{"compound": "tetragonal BaNi2P4", "system": "(101) surface, outermost layer half a plane of Ba, subsurface NiP", "method": "r²SCAN", "out-of-plane displacement of outer barium atoms (positive away from the slab centre) [angstrom]": -0.26}
{"compound": "Zr4AlC3", "space_group": "P63/mmc", "system": "(10-10) surface, ending in Al (out of Zr2AlC2) over 2 Zr (out of Zr4C2), 2 C (out of Zr2AlC2), Zr2Al (out of Zr2AlC2), Zr2C2 (out of Zr4C2), Zr2C2 (out of Zr2AlC2) and Zr2AlC2", "method": "r²SCAN", "out-of-plane displacement of outer aluminum atoms (positive away from the slab centre) [angstrom]": -1.42}
{"compound": "Cl6Cs2Ta", "space_group": "Fm-3m, No. 225", "system": "(331) surface, outermost layer 2 Cl, subsurface CsCl", "method": "r2SCAN+rVV10", "out-of-plane displacement of outer chlorine atoms (positive away from the slab centre) [angstrom]": 0.05}
{"compound": "ordered AgBSe1.5S0.5", "space_group": "C2, No. 5", "system": "(001) surface, outermost layer half a plane of S, subsurface B", "method": "r²SCAN", "out-of-plane displacement of outer sulfur atoms (positive away from the slab centre) [angstrom]": 0.06}
{"compound": "PtAgB", "space_group": "R-3m", "system": "(0001) surface, ending in Ag over Pt", "method": "r²SCAN", "out-of-plane displacement of outer silver atoms (positive away from the slab centre) [angstrom]": -0.03}
{"compound": "orthorhombic Gd2O5Ti", "system": "(101) surface, outermost layer O, subsurface Ti", "method": "r²SCAN", "out-of-plane displacement of outer oxygen atoms (positive away from the slab centre) [angstrom]": -0.42}
{"compound": "B2O4V", "space_group": "C2/c, No. 15", "system": "(110) surface, outermost layer O, subsurface B", "method": "r2SCAN+U", "out-of-plane displacement of outer oxygen atoms (positive away from the slab centre) [angstrom]": -0.04}
{"compound": "Al2CuF2O7Si2", "space_group": "Pnma, No. 62", "system": "(010) surface, outermost layer F, subsurface Al", "method": "r²SCAN", "out-of-plane displacement of outer fluorine atoms (positive away from the slab centre) [angstrom]": 1.02}